DFT results

| Crystal | Symmetry | Theory | Remark | Hole effective mass m$_h$* harmonically averaged over directions [m₀] |
|---|---|---|---|---|
| SrCaIn2Al2Te5Se3 | No. 1 | DFT-r2SCAN | doubtful | 0.677 |